First-principles data

the reaction AlF* + H* → Al* + HF* on Al-terminated Ni2Al3(10-11); rev-vdW-DF2 (remark: a lower path, on which other bonds change too, may exist); Al-F distance in the transition state (breaking bond): 2.81 Å; F-H distance in the transition state (forming bond): 1.11 Å; magnitude of the transition state's imaginary frequency (rigid slab): 536 cm-1; net Bader charge on the adsorbate in the transition state: -0.43 e; zero-point correction to the forward barrier: -0.07 eV